Within r²SCAN, O replacing N at the interface between Al$_{0.25}$Ga$_{0.75}$N and the GaN(0001) substrate (2.85×10¹⁴ per cm²) is found to have a relative energy (N site in bulk-like GaN vs. main interface site) of -0.03 eV, an energy change on moving the dopant from the main interface site to the N site in the sixth atomic layer on the GaN side of -0.01 eV, a ΔE vs. main interface site (N site, GaN atomic layer 4) of 0.00 eV, a relative energy (N site in the 2nd atomic layer of GaN vs. main interface site) of 0.01 eV, a site energy w.r.t. the main interface site (substituting for N, 1st Al$_{0.25}$Ga$_{0.75}$N atomic layer) of 0.02 eV and a relative energy (N site in bulk-like Al$_{0.25}$Ga$_{0.75}$N vs. main interface site) of -0.01 eV. B in place of Si at the interface of NiSi(100) on Si(111) (1.3×10¹⁴ per cm²) was studied in r²SCAN (remark: a nearly equal site gives another shift; the contact is strongly strained; an idealized interface; this method failed its lab check), where its energy on the substitutional site in the interior of Si relative to the main interface site equals 0.60 eV, its substitutional dopant energy in the sixth silicon atomic layer from the interface, referenced to the primary interface site equals 0.31 eV, its energy at the substitutional site in the third Si atomic layer relative to the main interface site equals 0.01 eV, its E(Si site, 2nd atomic layer of Si) − E(main interface site) equals 0.01 eV, its E(Si site, 1st atomic layer of Si) − E(main interface site) equals 0.00 eV and its relative energy (Si site in bulk-like NiSi vs. main interface site) equals 1.10 eV. P in place of N at the interface of In0.25Ga0.75N on GaN(0001) (2.85×10¹⁴ per cm²) was studied in HSE06, where its relative energy (N site in bulk-like GaN vs. main interface site) equals 0.40 eV, its site energy w.r.t. the main interface site (substituting for N, 1st In$_{0.25}$Ga$_{0.75}$N atomic layer) equals 0.00 eV and its relative energy (N site in bulk-like In$_{0.25}$Ga$_{0.75}$N vs. main interface site) equals 0.13 eV. Within r²SCAN, La-for-Ti substitution at the TiSi/Si interface, TiSi(101) ∥ Si(001) (1.69×10¹⁴ per cm²) (remark: another sort of site lies lower; an idealized interface; this method failed its lab check) is found to have a site energy w.r.t. the main interface site (substituting for Si, 1st TiSi atomic layer) of -0.51 eV, a site energy w.r.t. the main interface site (substituting for Ti, 1st TiSi atomic layer) of 0.00 eV and a relative energy (Ti site in bulk-like TiSi vs. main interface site) of 1.38 eV. Within r²SCAN, C substituting for Si at the NiSi(010)/Si(001) interface (1.69×10¹⁴ per cm²) (remark: another sort of site lies lower; an idealized interface; this method failed its lab check) is found to have a site energy w.r.t. the main interface site (substituting for Si, 1st NiSi atomic layer) of 0.00 eV, a relative energy (Ni site in bulk-like NiSi vs. main interface site) of 1.50 eV and a relative energy (Si site in bulk-like NiSi vs. main interface site) of 2.59 eV. Within HSE06, interfacial Se occupying the Si site in the C54-TiSi$_2$(010)/Si(001) contact (1.35×10¹⁴ per cm²) (remark: the contact is strongly strained; an idealized interface; the same calculation in r2SCAN failed its lab check) is found to have an energy on the substitutional site in the interior of Si relative to the main interface site of 2.38 eV, an energy at the substitutional site in the third Si atomic layer relative to the main interface site of 0.26 eV, an E(Si site, 1st atomic layer of Si) − E(main interface site) of 0.02 eV, a layer-resolved impurity site energy, silicon site, atomic layer 2 of TiSi$_2$ (C54 phase), vs. main interface site of 0.00 eV and a ΔE(X_Si, bulk C54-TiSi$_2$), referenced to the main interface site of 0.71 eV. Si$_{0.5}$Ge$_{0.5}$ on Ge(001) with a substitutional In impurity (Ge or Si site) at the interface (1.55×10¹⁴ per cm²) was studied in HSE06 (remark: the alloy is an ordered stand-in), where its energy on the substitutional site in the interior of Ge relative to the main interface site equals -0.02 eV, its energy at the substitutional site in the third Ge atomic layer relative to the main interface site equals 0.00 eV, its E(Ge site, 2nd atomic layer of Ge) − E(main interface site) equals 0.01 eV and its relative energy (Si site in bulk-like Si$_{0.5}$Ge$_{0.5}$ vs. main interface site) equals 0.22 eV. Bi substituting for Ge or Si at the interface of Ge grown on Si$_{0.25}$Ge$_{0.75}$(001) (1.59×10¹⁴ per cm²) was studied in r²SCAN (remark: the alloy is an ordered stand-in), where its relative energy (Ge site in bulk-like Si$_{0.25}$Ge$_{0.75}$ vs. main interface site) equals 0.00 eV, its relative energy (Si site in bulk-like Si$_{0.25}$Ge$_{0.75}$ vs. main interface site) equals 0.04 eV, its energy change on moving the dopant from the main interface site to the Si site in the sixth atomic layer on the Si$_{0.25}$Ge$_{0.75}$ side equals 0.04 eV, its energy of the impurity replacing Ge in the third atomic layer of Si$_{0.25}$Ge$_{0.75}$ with respect to the main interface site equals 0.00 eV, its relative energy (Ge site in the 2nd atomic layer of Si$_{0.25}$Ge$_{0.75}$ vs. main interface site) equals 0.00 eV and its site energy w.r.t. the main interface site (substituting for Ge, 1st Si$_{0.25}$Ge$_{0.75}$ atomic layer) equals 0.03 eV. oxygen substituting for nitrogen at the Pt(311)/GaN(10$\bar{1}$0) interface (2.02×10¹⁴ per cm²) was studied in r²SCAN (remark: a lone dopant may differ; an idealized interface; this method failed its lab check on Si and Ge), where its relative energy (N site in bulk-like GaN vs. main interface site) equals 1.72 eV, its energy change on moving the dopant from the main interface site to the N site in the sixth atomic layer on the GaN side equals 1.26 eV, its energy of the impurity replacing N in the third atomic layer of GaN with respect to the main interface site equals 0.51 eV, its relative energy (N site in the 2nd atomic layer of GaN vs. main interface site) equals 0.00 eV and its site energy w.r.t. the main interface site (substituting for N, 1st GaN atomic layer) equals 0.17 eV. Within HSE06, the H interstitial at the interface between Ge and the Si(001) substrate (1.69×10¹⁴ per cm²) is found to have an energy of an interstitial in Si away from the interface, relative to the main interface site of 0.09 eV, an E(interstitial at interface) − E(main interface site) of 0.00 eV and an energy of an interstitial in Ge away from the interface, relative to the main interface site of 0.25 eV. C substituting for Si at the Sc$_3$Si$_5$(11$\bar{2}$0)/Si(001) interface (1.12×10¹⁴ per cm²) was studied in HSE06 (remark: another sort of site lies lower; an idealized interface; the same calculation in r2SCAN failed its lab check), where its energy on the substitutional site in the interior of Si relative to the main interface site equals 0.61 eV, its energy at the substitutional site in the third Si atomic layer relative to the main interface site equals 0.00 eV, its E(Si site, 2nd atomic layer of Si) − E(main interface site) equals 0.09 eV, its E(interstitial at interface) − E(main interface site) equals -0.18 eV and its relative energy (Si site in bulk-like Sc$_3$Si$_5$ vs. main interface site) equals 1.11 eV. Ge substituting for Si at the TiSi(111)/Si(001) interface (1.12×10¹⁴ per cm²) was studied in r²SCAN (remark: an idealized interface; this method failed its lab check), where its energy on the substitutional site in the interior of Si relative to the main interface site equals 0.12 eV, its E(Si site, 7th Si atomic layer) − E(main interface site) equals 0.10 eV, its energy at the substitutional site in the third Si atomic layer relative to the main interface site equals 0.07 eV, its E(Si site, 2nd atomic layer of Si) − E(main interface site) equals 0.05 eV, its E(Si site, 1st atomic layer of Si) − E(main interface site) equals 0.00 eV and its relative energy (Si site in bulk-like TiSi vs. main interface site) equals 0.45 eV. Within HSE06, substitutional In on Ge or Si sites at the Si$_{0.5}$Ge$_{0.5}$/Si(001) interface (1.69×10¹⁴ per cm²) (remark: the alloy is an ordered stand-in) is found to have an energy on the substitutional site in the interior of Si relative to the main interface site of 0.32 eV, a relative energy (Ge site in the 2nd atomic layer of Si$_{0.5}$Ge$_{0.5}$ vs. main interface site) of 0.08 eV, a relative energy (Si site in the 2nd atomic layer of Si$_{0.5}$Ge$_{0.5}$ vs. main interface site) of 0.00 eV and a relative energy (Si site in bulk-like Si$_{0.5}$Ge$_{0.5}$ vs. main interface site) of -0.06 eV. P replacing N at the interface between AlN and the GaN(0001) substrate (2.85×10¹⁴ per cm²) was studied in r²SCAN, where its relative energy (N site in bulk-like GaN vs. main interface site) equals 0.00 eV, its energy change on moving the dopant from the main interface site to the N site in the sixth atomic layer on the GaN side equals 0.00 eV, its ΔE vs. main interface site (N site, GaN atomic layer 4) equals 0.00 eV, its relative energy (N site in the 2nd atomic layer of GaN vs. main interface site) equals 0.00 eV and its relative energy (N site in bulk-like AlN vs. main interface site) equals 1.51 eV. Within HSE06, fluorine in an interstitial site at the Si(001)/SiO$_2$ interface, graded-interface model (1.69×10¹⁴ per cm²) (remark: another sort of site lies lower; a nearly equal site gives another shift; energies inside the insulator are largely the cost of charging the slab; an idealized interface; this method failed its lab check) is found to have an energy of an interstitial in Si away from the interface, relative to the main interface site of 1.43 eV, an E(interstitial at interface) − E(main interface site) of 0.00 eV and an energy of the dopant on an interfacial O site with respect to the main interface site of -0.31 eV. interfacial N occupying an Ge-or-Si site in the C49-TiSi$_2$(010)/Si$_{0.5}$Ge$_{0.5}$(001) contact (1.62×10¹⁴ per cm²) was studied in r²SCAN (remark: another sort of site lies lower; an idealized interface; this method failed its lab check), where its relative energy (Ge site in bulk-like Si$_{0.5}$Ge$_{0.5}$ vs. main interface site) equals 2.50 eV, its interstitial energy in the Si$_{0.5}$Ge$_{0.5}$ interior with respect to the main interface site equals 1.76 eV, its energy change on moving the dopant from the main interface site to the Ge site in the sixth atomic layer on the Si$_{0.5}$Ge$_{0.5}$ side equals 2.49 eV, its energy of the impurity replacing Si in the third atomic layer of Si$_{0.5}$Ge$_{0.5}$ with respect to the main interface site equals 1.17 eV, its site energy w.r.t. the main interface site (substituting for Si, 1st Si$_{0.5}$Ge$_{0.5}$ atomic layer) equals 0.60 eV and its site energy w.r.t. the main interface site (substituting for Ge, 1st Si$_{0.5}$Ge$_{0.5}$ atomic layer) equals 0.48 eV.